At the r2SCAN level, ordered MoGe0.5Si1.5 (Amm2) (+1.6% axial strain along [100] at fixed cross-section) shows a N(E) within ~0.2 eV of E_F of 0.073 states/eV per atom, a strain-induced change in total energy of 4.674 meV per atom and a σ_uniaxial (tensile > 0) of 6.737 GPa.